Crystal & Space group & System & Method & Remark & Core-level As 3d binding-energy shift (relative to the perfect crystal) [eV] \\
\hline
zinc-blende GaAs & F$\bar{4}$3m, cubic & ($\mathrm{O_{As}}$ + $\mathrm{Zn_{Ga}}$) complex, charge 0, atom: As with 1 Zn at 2.38 Å and 3 Ga at 2.43 to 2.45 Å, 2.4 Å from the defect & HSE06 ΔSCF on r²SCAN geometries & such values missed their lab check; one k-point can split like atoms by about 0.3 eV & -0.23 \\